Simulation summary

DFT (LDA) run on ZnGaScO4 [Imma] finished: calculated energy band gap = 2.6 eV
CHGNet 0.3.0 (machine-learned potential) run on Mo2NbVO10 [P4mm], [001]–[100] shear strain: +1.2% (remark: doubtful: it relaxed to a cell whose proportions differ from the given one's by over 8%) finished: E_strained − E_unstrained = 0.130 meV per atom, σ_shear = 0.274 GPa